DFT results

Substitutional Ni on the Ga site in L12 Fe3Ga (Pm-3m, No. 221) (1-in-8 replacement) was studied in r2SCAN, where its D(E) averaged from about 0.4 eV below to about 0.4 eV above EF equals 0.566 states/eV per atom, its spin polarization near the Fermi level equals -54.66 %, its net μ_spin per cell equals 60.6 Bohr magnetons and its maximum local spin moment equals 2.681 Bohr magnetons.